Relaxed structures from a DFT study of Mn on Ge's site at the 90° Shockley partial in Ge (Fd-3m)

They can include metastable forms and reference structures, such as a clean host or a free molecule. Learned potentials proposed many of the starting structures, and made any amorphous part.

The defect in the dipole's cell (Ge575Mn, net moment 3 μB), relaxed in r2SCAN:
576
Lattice="19.6782 -19.7375 0.0104 21.9969 19.7375 -0.0297 0 0 16.0607" pbc="T T T"
Ge 20.503 -16.855 0.015
Ge 22.785 -16.017 0.014
Ge 15.734 -13.566 0.011
Ge 22.695 -13.559 0.011
Ge 18.053 -12.737 0.013
Ge 24.973 -12.693 0.01
Ge 11.008 -10.299 0.014
Ge 18.022 -10.27 0.01
Ge 24.948 -10.251 0.008
Ge 20.344 -9.451 0.009
Ge 20.374 -6.988 0.01
Ge 27.271 -6.994 0.003
Ge 15.733 -6.159 0.002
Ge 22.698 -6.166 0.007
Ge 8.612 -6.144 0.008
Ge 15.836 -3.689 0.001
Ge 22.806 -3.706 0.003
Ge 3.827 -2.876 0.019
Ge 18.21 -2.88 -0.001
Ge 25.14 -2.882 -0.006
Ge 18.523 -0.427 0.007
Ge 1.126 0.415 0.03
Ge 35.524 2.816 0.001
Ge 7.672 2.919 -0.004
Ge 21.152 2.869 -0.002
Ge 14.357 3.021 0.017
Ge 30.619 3.575 0.03
Ge 23.5 3.7 -0.007
Ge 37.825 3.705 -0.006
Ge 16.661 3.764 0.003
Ge 30.65 6.082 0.008
Ge 16.721 6.201 0.007
Ge 23.609 6.162 -0.005
Ge 32.998 6.931 -0.013
Ge 19.026 7.006 -0.002
Ge 25.951 6.972 -0.007
Ge 25.982 9.443 -0.007
Ge 12.163 9.452 0.001
Ge 19.047 9.454 0.002
Ge 14.462 10.248 0.031
Ge 21.35 10.282 -0.008
Ge 28.316 10.259 0.006
Ge 21.314 12.739 -0.01
Ge 28.29 12.738 -0.006
Ge 16.725 13.503 -0.009
Ge 23.618 13.566 -0.014
Ge 23.52 16.026 -0.016
Ge 18.893 16.834 -0.017
Ge 29.584 -6.207 0.051
Ge 29.622 -3.761 0.12
Ge 3.493 -0.412 0.081
Ge 7.949 0.45 0.072
Ge 14.441 12.679 0.07
Ge 31.928 -2.993 0.172
Ge 13.924 0.643 0.274
Ge 32.484 -0.648 0.679
Ge 11.604 0.65 1.305
Ge 34.793 -0.634 1.723
Ge 11.042 3.002 1.843
Ge 12.199 -6.083 1.943
Ge 12.234 -3.577 1.874
Ge 28.804 -0.445 1.94
Ge 24.339 0.405 1.928
Ge 8.716 7.066 1.942
Ge 17.045 -16.855 2.02
Ge 19.339 -16.015 2.023
Ge 19.234 -13.557 2.018
Ge 26.124 -13.527 2.002
Ge 14.504 -12.796 2.017
Ge 21.537 -12.731 2.016
Ge 14.502 -10.298 2.01
Ge 21.503 -10.274 2.013
Ge 28.377 -10.251 1.989
Ge 16.841 -9.463 2.02
Ge 30.694 -9.505 2.017
Ge 9.839 -9.438 2.024
Ge 23.806 -9.439 2.016
Ge 30.688 -7.09 2.036
Ge 16.875 -6.983 2.023
Ge 23.834 -6.988 2.015
Ge 9.845 -6.927 2.011
Ge 19.22 -6.17 2.019
Ge 26.145 -6.171 2.01
Ge 5.031 -3.688 2.033
Ge 19.326 -3.703 2.019
Ge 26.234 -3.717 2.008
Ge 35.229 -3.022 2.014
Ge 21.675 -2.875 2.006
Ge 7.354 -2.826 2.043
Ge 14.678 -2.815 1.986
Ge 21.967 -0.42 1.985
Ge 17.492 0.423 2.037
Ge 39.365 0.418 1.984
Ge 4.263 2.886 2.015
Ge 17.718 2.88 2.014
Ge 24.658 2.859 1.987
Ge 34.171 3.529 1.997
Ge 27.053 3.642 1.974
Ge 20.04 3.705 2.008
Ge 6.508 3.768 1.982
Ge 13.272 3.896 2
Ge 27.128 6.126 1.987
Ge 34.16 6.051 1.991
Ge 20.145 6.163 2.005
Ge 13.3 6.301 2.018
Ge 29.491 6.918 2.032
Ge 15.61 7.031 2.018
Ge 22.465 6.995 2.001
Ge 29.508 9.424 2.011
Ge 15.615 9.457 2.032
Ge 22.498 9.457 2.002
Ge 17.906 10.278 2.011
Ge 24.819 10.283 1.997
Ge 17.869 12.722 2.012
Ge 24.794 12.749 1.997
Ge 20.154 13.555 2.002
Ge 27.115 13.58 2.001
Ge 20.051 16.005 1.991
Ge 22.329 16.847 1.991
Ge 22.014 19.309 2
Ge 32.974 -6.287 2.112
Ge 28.539 -2.903 2.086
Ge 15.177 -0.382 2.085
Ge 4.667 0.435 2.088
Ge 31.711 2.76 2.107
Ge 32.968 -3.864 2.173
Ge 7.082 -0.355 2.197
Ge 31.099 0.353 2.406
Ge 11.741 -0.356 3.609
Ge 35.759 0.351 3.825
Ge 11.131 -2.764 3.91
Ge 38.173 -0.439 3.934
Ge 27.659 0.392 3.915
Ge 9.886 3.854 3.864
Ge 9.873 6.277 3.926
Ge 20.512 -16.851 4.031
Ge 22.79 -16.009 4.032
Ge 15.727 -13.584 4.02
Ge 22.69 -13.559 4.024
Ge 18.048 -12.75 4.023
Ge 24.977 -12.727 4.019
Ge 11.007 -10.304 4.026
Ge 18.022 -10.283 4.022
Ge 24.94 -10.284 4.018
Ge 20.343 -9.46 4.021
Ge 27.232 -9.465 4.004
Ge 13.335 -9.429 4.009
Ge 20.377 -6.998 4.02
Ge 27.234 -7.038 4.016
Ge 13.352 -6.924 3.986
Ge 29.545 -6.311 4.031
Ge 22.696 -6.167 4.019
Ge 8.683 -6.056 4.03
Ge 15.714 -6.13 4.028
Ge 29.576 -3.907 4.028
Ge 36.341 -3.775 4.047
Ge 22.796 -3.709 4.011
Ge 15.788 -3.648 4.034
Ge 8.67 -3.533 4.023
Ge 3.797 -2.887 4.031
Ge 18.182 -2.863 4.028
Ge 25.114 -2.883 4.005
Ge 3.473 -0.423 4.037
Ge 25.347 -0.426 3.976
Ge 1.146 0.424 4.01
Ge 20.873 0.416 4.029
Ge 28.16 2.821 4.024
Ge 35.487 2.822 3.977
Ge 14.293 2.91 3.986
Ge 21.164 2.871 4.01
Ge 7.62 3.017 4.016
Ge 16.607 3.709 4.019
Ge 23.513 3.7 3.995
Ge 37.809 3.684 3.988
Ge 16.7 6.162 4.023
Ge 23.621 6.168 4.001
Ge 32.998 6.923 4.009
Ge 19.009 6.982 4.014
Ge 25.964 6.987 3.989
Ge 12.161 7.069 4.022
Ge 19.037 9.434 4.014
Ge 12.156 9.486 4.035
Ge 26 9.465 3.997
Ge 14.468 10.241 4.047
Ge 21.34 10.269 4.012
Ge 28.341 10.294 4.01
Ge 21.307 12.727 4.01
Ge 28.338 12.792 4.003
Ge 16.72 13.52 4.029
Ge 23.608 13.553 4.005
Ge 23.5 16.01 4
Ge 18.904 16.847 3.999
Ge 18.5 -0.41 4.084
Ge 14.035 0.447 4.066
Ge 30.607 3.575 4.141
Ge 30.644 6.08 4.076
Ge 14.451 12.662 4.084
Ge 31.802 -3.008 4.185
Ge 8.049 0.628 4.301
Ge 31.235 -0.653 4.707
Ge 10.359 0.64 5.343
Ge 28.911 -0.635 5.72
Ge 34.891 -0.454 5.948
Ge 39.347 0.409 5.941
Ge 10.921 2.982 5.873
Ge 17.017 -16.864 6.031
Ge 19.319 -16.028 6.036
Ge 19.223 -13.568 6.035
Ge 26.123 -13.509 6.041
Ge 14.553 -12.742 6.027
Ge 21.528 -12.742 6.034
Ge 14.528 -10.263 6.014
Ge 21.493 -10.284 6.032
Ge 28.385 -10.256 6.007
Ge 23.796 -9.456 6.025
Ge 30.684 -9.459 6.047
Ge 9.838 -9.443 6.035
Ge 16.861 -9.446 6.027
Ge 16.893 -6.977 6.024
Ge 23.818 -7.008 6.028
Ge 9.844 -6.938 6.034
Ge 19.235 -6.167 6.027
Ge 26.123 -6.202 6.022
Ge 12.193 -6.09 6.01
Ge 26.178 -3.765 6.014
Ge 5.014 -3.71 6.028
Ge 19.34 -3.705 6.022
Ge 12.222 -3.587 5.986
Ge 28.477 -3.013 5.967
Ge 21.685 -2.872 6.019
Ge 35.173 -2.922 6.027
Ge 7.316 -2.823 6.02
Ge 21.983 -0.42 6.028
Ge 24.316 0.427 6.005
Ge 4.269 2.9 6.029
Ge 17.706 2.872 6.029
Ge 24.633 2.88 6.014
Ge 13.231 3.746 6.004
Ge 20.039 3.696 6.018
Ge 26.999 3.709 6
Ge 34.313 3.663 6.022
Ge 6.519 3.794 6.044
Ge 34.23 6.14 6.012
Ge 13.265 6.193 6.017
Ge 20.144 6.158 6.02
Ge 27.106 6.172 6.009
Ge 8.731 7.049 5.96
Ge 15.575 6.987 6.032
Ge 22.469 6.982 6.014
Ge 29.465 6.964 6.048
Ge 22.5 9.445 6.015
Ge 29.498 9.452 6.027
Ge 17.896 10.246 6.024
Ge 24.822 10.264 6.012
Ge 17.87 12.688 6.021
Ge 24.79 12.732 6.01
Ge 20.148 13.555 6.016
Ge 27.108 13.56 6.01
Ge 20.055 16.013 6.013
Ge 22.336 16.852 6.01
Ge 22.035 19.319 5.981
Ge 30.677 -7.038 6.067
Ge 32.978 -6.269 6.093
Ge 32.959 -3.847 6.142
Ge 14.635 -2.814 6.069
Ge 6.802 -0.384 6.13
Ge 4.499 0.432 6.068
Ge 17.322 0.428 6.096
Ge 31.99 2.798 6.13
Ge 15.595 9.426 6.05
Ge 14.895 -0.346 6.204
Ge 32.61 0.384 6.424
Ge 10.228 -0.389 7.622
Ge 27.934 0.391 7.797
Ge 10.852 -2.802 7.917
Ge 25.521 -0.427 7.944
Ge 36.035 0.379 7.923
Ge 9.889 3.844 7.914
Ge 20.504 -16.854 8.045
Ge 22.785 -16.016 8.044
Ge 15.736 -13.564 8.042
Ge 22.696 -13.557 8.041
Ge 18.054 -12.735 8.044
Ge 24.974 -12.689 8.039
Ge 11.009 -10.296 8.045
Ge 18.024 -10.268 8.041
Ge 24.95 -10.246 8.036
Ge 13.346 -9.454 8.024
Ge 20.346 -9.448 8.04
Ge 27.25 -9.425 8.013
Ge 13.379 -6.965 8.001
Ge 20.38 -6.985 8.041
Ge 27.273 -6.984 8.031
Ge 15.733 -6.159 8.034
Ge 22.705 -6.16 8.038
Ge 8.613 -6.144 8.039
Ge 36.313 -3.797 8.016
Ge 8.528 -3.667 8.029
Ge 15.837 -3.689 8.035
Ge 22.806 -3.699 8.029
Ge 29.596 -3.719 7.992
Ge 18.211 -2.88 8.034
Ge 25.136 -2.873 8.021
Ge 18.524 -0.427 8.04
Ge 38.339 -0.436 7.985
Ge 20.858 0.416 8.018
Ge 28.204 2.843 7.958
Ge 35.524 2.818 8.031
Ge 7.672 2.92 8.027
Ge 21.154 2.869 8.03
Ge 14.358 3.021 8.049
Ge 23.501 3.701 8.027
Ge 37.826 3.706 8.024
Ge 16.662 3.764 8.035
Ge 30.652 6.089 8.04
Ge 16.722 6.201 8.039
Ge 23.61 6.162 8.027
Ge 9.864 6.267 7.97
Ge 33 6.936 8.017
Ge 12.159 7.048 8.02
Ge 19.028 7.005 8.03
Ge 25.952 6.973 8.029
Ge 25.983 9.443 8.027
Ge 12.153 9.475 8.034
Ge 19.048 9.453 8.034
Ge 21.351 10.281 8.023
Ge 28.316 10.259 8.038
Ge 21.315 12.738 8.022
Ge 28.29 12.738 8.025
Ge 16.718 13.506 8.018
Ge 23.619 13.564 8.019
Ge 23.521 16.025 8.018
Ge 18.887 16.834 8.019
Ge 29.574 -6.167 8.062
Ge 3.827 -2.877 8.051
Ge 3.493 -0.412 8.112
Ge 1.126 0.416 8.061
Ge 7.949 0.451 8.103
Ge 30.623 3.586 8.061
Ge 14.458 10.252 8.057
Ge 14.432 12.682 8.09
Ge 31.915 -2.991 8.176
Ge 13.925 0.643 8.306
Ge 32.477 -0.648 8.7
Ge 11.604 0.65 9.336
Ge 34.782 -0.631 9.75
Ge 12.235 -3.577 9.906
Ge 28.783 -0.407 9.915
Ge 11.042 3.003 9.873
Ge 19.236 -13.555 10.049
Ge 26.125 -13.521 10.031
Ge 14.504 -12.796 10.047
Ge 21.539 -12.727 10.046
Ge 14.503 -10.298 10.04
Ge 21.508 -10.269 10.044
Ge 28.376 -10.24 10.018
Ge 30.679 -9.463 10.05
Ge 23.812 -9.43 10.045
Ge 23.85 -6.977 10.046
Ge 9.845 -6.928 10.042
Ge 19.224 -6.17 10.049
Ge 12.198 -6.083 9.974
Ge 26.161 -6.145 10.04
Ge 26.284 -3.689 10.015
Ge 35.201 -3.02 10.044
Ge 21.689 -2.878 10.042
Ge 28.601 -2.853 9.988
Ge 14.68 -2.816 10.019
Ge 21.972 -0.423 10.017
Ge 24.344 0.402 9.961
Ge 39.366 0.419 10.015
Ge 4.264 2.889 10.045
Ge 17.72 2.88 10.046
Ge 24.661 2.856 10.02
Ge 34.171 3.527 10.026
Ge 27.058 3.636 10.014
Ge 20.042 3.704 10.04
Ge 6.509 3.772 10.011
Ge 13.271 3.9 10.03
Ge 27.13 6.121 10.025
Ge 34.159 6.05 10.02
Ge 20.147 6.162 10.037
Ge 13.298 6.306 10.045
Ge 15.609 7.035 10.047
Ge 22.467 6.993 10.034
Ge 8.717 7.073 9.972
Ge 29.508 9.424 10.043
Ge 22.5 9.456 10.034
Ge 17.903 10.28 10.04
Ge 24.821 10.28 10.031
Ge 17.864 12.724 10.04
Ge 24.795 12.747 10.03
Ge 20.151 13.555 10.031
Ge 27.115 13.58 10.033
Ge 20.047 16.005 10.023
Ge 22.326 16.848 10.023
Ge 22.015 19.311 10.032
Ge 17.046 -16.853 10.051
Ge 19.34 -16.013 10.054
Ge 16.842 -9.463 10.05
Ge 9.839 -9.439 10.055
Ge 16.877 -6.983 10.053
Ge 30.657 -7.028 10.084
Ge 32.965 -6.291 10.132
Ge 5.033 -3.688 10.064
Ge 19.336 -3.703 10.053
Ge 7.355 -2.826 10.074
Ge 15.179 -0.384 10.116
Ge 4.668 0.436 10.118
Ge 17.494 0.423 10.069
Ge 31.711 2.752 10.137
Ge 29.491 6.918 10.064
Ge 15.611 9.463 10.061
Ge 32.927 -3.873 10.194
Ge 7.083 -0.354 10.227
Ge 31.079 0.346 10.421
Ge 11.741 -0.356 11.639
Ge 11.13 -2.765 11.941
Ge 35.754 0.348 11.853
Ge 27.67 0.352 11.942
Ge 9.886 3.857 11.894
Ge 15.726 -13.585 12.05
Ge 24.984 -12.717 12.049
Ge 24.948 -10.269 12.049
Ge 13.335 -9.431 12.039
Ge 27.245 -9.445 12.034
Ge 20.382 -6.997 12.05
Ge 27.265 -7.006 12.05
Ge 13.352 -6.925 12.016
Ge 22.703 -6.166 12.049
Mn 29.463 -3.797 12.017
Ge 22.828 -3.71 12.043
Ge 25.162 -2.895 12.034
Ge 25.353 -0.437 12.008
Ge 38.17 -0.438 11.963
Ge 1.148 0.427 12.04
Ge 35.485 2.82 12.007
Ge 14.294 2.91 12.013
Ge 21.167 2.869 12.043
Ge 7.62 3.019 12.045
Ge 16.607 3.711 12.049
Ge 23.517 3.696 12.029
Ge 37.808 3.683 12.018
Ge 23.622 6.164 12.034
Ge 9.872 6.281 11.955
Ge 32.998 6.92 12.039
Ge 19.009 6.983 12.043
Ge 25.968 6.977 12.028
Ge 12.158 7.078 12.047
Ge 19.036 9.435 12.043
Ge 26.002 9.458 12.032
Ge 21.339 10.27 12.042
Ge 28.341 10.293 12.041
Ge 21.305 12.727 12.039
Ge 28.338 12.791 12.034
Ge 23.607 13.554 12.035
Ge 23.501 16.011 12.029
Ge 18.891 16.847 12.027
Ge 20.515 -16.847 12.061
Ge 22.794 -16.004 12.062
Ge 22.695 -13.552 12.054
Ge 18.048 -12.75 12.054
Ge 11.007 -10.306 12.057
Ge 18.023 -10.283 12.052
Ge 20.345 -9.459 12.051
Ge 29.571 -6.215 12.121
Ge 8.682 -6.056 12.061
Ge 15.715 -6.131 12.058
Ge 36.322 -3.777 12.073
Ge 15.791 -3.649 12.065
Ge 8.67 -3.534 12.054
Ge 3.798 -2.886 12.061
Ge 18.188 -2.865 12.059
Ge 3.474 -0.422 12.067
Ge 18.504 -0.411 12.116
Ge 14.035 0.447 12.095
Ge 20.877 0.414 12.06
Ge 28.169 2.791 12.062
Ge 30.644 6.075 12.106
Ge 16.699 6.164 12.052
Ge 12.149 9.501 12.058
Ge 14.465 10.247 12.077
Ge 14.443 12.668 12.112
Ge 16.715 13.519 12.058
Ge 31.768 -3.074 12.232
Ge 30.607 3.566 12.171
Ge 8.049 0.63 12.33
Ge 31.219 -0.699 12.716
Ge 10.359 0.641 13.373
Ge 28.905 -0.735 13.738
Ge 10.921 2.983 13.902
Ge 14.525 -10.267 14.044
Ge 28.385 -10.254 14.038
Ge 12.192 -6.092 14.04
Ge 12.221 -3.588 14.015
Ge 21.7 -2.878 14.047
Ge 7.316 -2.822 14.05
Ge 34.885 -0.458 13.977
Ge 24.323 0.417 14.036
Ge 39.346 0.409 13.97
Ge 24.636 2.87 14.047
Ge 13.231 3.746 14.029
Ge 20.038 3.697 14.047
Ge 27.01 3.677 14.042
Ge 27.112 6.15 14.045
Ge 34.225 6.131 14.043
Ge 13.266 6.192 14.039
Ge 20.143 6.159 14.049
Ge 8.731 7.05 13.991
Ge 22.468 6.983 14.043
Ge 22.499 9.446 14.045
Ge 24.821 10.265 14.041
Ge 17.868 12.689 14.049
Ge 24.789 12.733 14.039
Ge 20.147 13.556 14.044
Ge 27.107 13.561 14.04
Ge 20.052 16.013 14.038
Ge 22.334 16.853 14.036
Ge 22.035 19.32 14.01
Ge 17.016 -16.865 14.061
Ge 19.319 -16.029 14.066
Ge 19.223 -13.569 14.065
Ge 26.123 -13.508 14.072
Ge 14.549 -12.748 14.057
Ge 21.527 -12.744 14.064
Ge 21.491 -10.287 14.062
Ge 23.795 -9.461 14.057
Ge 30.688 -9.47 14.084
Ge 9.837 -9.446 14.066
Ge 16.859 -9.449 14.057
Ge 16.892 -6.979 14.053
Ge 23.813 -7.016 14.06
Ge 30.683 -7.048 14.106
Ge 9.844 -6.939 14.064
Ge 32.982 -6.279 14.138
Ge 19.235 -6.168 14.055
Ge 26.116 -6.215 14.055
Ge 26.207 -3.784 14.06
Ge 5.015 -3.71 14.057
Ge 19.349 -3.707 14.052
Ge 28.544 -3.133 14.135
Ge 35.166 -2.924 14.06
Ge 14.634 -2.815 14.097
Ge 21.989 -0.424 14.061
Ge 4.5 0.433 14.098
Ge 17.322 0.428 14.124
Ge 4.27 2.901 14.059
Ge 17.706 2.873 14.058
Ge 34.307 3.65 14.053
Ge 6.52 3.795 14.074
Ge 15.574 6.989 14.06
Ge 29.465 6.958 14.079
Ge 15.594 9.429 14.079
Ge 29.498 9.448 14.057
Ge 17.895 10.247 14.052
Ge 32.947 -3.858 14.188
Ge 6.803 -0.383 14.159
Ge 14.895 -0.346 14.233
Ge 31.981 2.779 14.156
Ge 32.596 0.354 14.444
Ge 10.227 -0.389 15.651
Ge 27.95 0.316 15.845
Ge 10.851 -2.802 15.946
Ge 9.889 3.843 15.944
Ge 27.25 -9.433 16.047
Ge 13.378 -6.966 16.031
Ge 36.321 -3.801 16.044
Ge 25.522 -0.44 15.981
Ge 38.338 -0.437 16.013
Ge 20.857 0.417 16.045
Ge 36.033 0.377 15.951
Ge 28.211 2.795 16.003
Ge 9.865 6.265 16
Ge 12.165 7.032 16.046
Ge 13.345 -9.456 16.054
Ge 8.528 -3.667 16.058
